DFT results

With vdW-DF, we obtain for Bi on the Se site (Bi_Se) in a sheet of AlGa₂In₃S₃Se₃ (1-in-9 replacement) (remark: doubtful) a work function φ of 4.7 eV.

Calculations on N₂TiW(101̄0) [#164] (slab thickness = 9.9 Å) with GGA-PBE yield a work function φ of 3.8 eV.

With LDA, we obtain for a two-dimensional structure of HfSTe [#156] (4L) (remark: doubtful) a work function φ of 4.9 eV.

With RPBE, we obtain for a (001)-oriented slab of MnS (~12 Å thick, outermost Mn replaced by Cd) a work function φ of 2.8 eV.

Calculations on the (001) surface of rock-salt VC [Fm-3m] (6.3 Å film) with GGA-PBE yield a work function φ of 4.1 eV. In experiments on VC (Fm-3m), the work function is 3.85 eV (298 K).

With vdW-DF, we obtain for CoNi₆(100) [#12] (slab thickness = 14.9 Å) a work function φ of 4.3 eV.

With rev-vdW-DF2, we obtain for a two-dimensional structure of MoSe₂Te₂Zr [#8] (2L) a work function φ of 5.0 eV.

Calculations on the (100) surface of Ag2In5 [C2/m] (10.0 Å film) with GGA-PBEsol (remark: doubtful: the cells may differ in a second way, such as a distortion that only some of them made, so their differences needn't come from the stated change) yield a work function φ of 3.9 eV.

With LDA, we obtain for PdZn(112̄0) [#166] (slab thickness = 4.2 Å) a work function φ of 4.7 eV.

Calculations on a (0001)-oriented slab of Hf₃Sc (~10 Å thick, outermost Hf replaced by Cd) with GGA-PBEsol yield a work function φ of 4.0 eV.

With GGA-PBE, we obtain for the (110) surface of Be2MnCo [Fm-3m] (5.6 Å film) a work function φ of 4.8 eV.

With HSE, we obtain for a sheet of FeS (remark: doubtful: this k-mesh is coarse for a metal) a work function φ of 4.9 eV.

Calculations on rhombohedral Sb(0001) (slab thickness = 11.0 Å) with GGA-PBE (remark: doubtful) yield a work function φ of 4.4 eV. In experiments on Sb (rhombohedral, R-3m), the work function is 4.55 eV.

Calculations on ordered Hf₀.₅Zr₀.₅Se₂(112̄0) [#166] (slab thickness = 9.9 Å) with r²SCAN yield a work function φ of 4.9 eV.

Calculations on AgAl(112̄0) [#166] (slab thickness = 7.4 Å) with r2SCAN+SOC yield a work function φ of 4.4 eV.

With r²SCAN, we obtain for fcc Ti(001) (slab thickness = 12.3 Å) a work function φ of 4.0 eV. In experiments on Ti (P63/mmc), the work function is 4.1 eV (photoelectric).